Crystal & Space group & Case & Method & Mean atomic volume [Å3/atom] \\
\hline
AgCu$_{2}$Pt & F$\bar{4}$3m & 6 GPa & r²SCAN & 14 \\
Mn$_{6}$AlSnC$_{2}$ & P4/mmm & - & SevenNet-0 (machine-learned potential) & 11 \\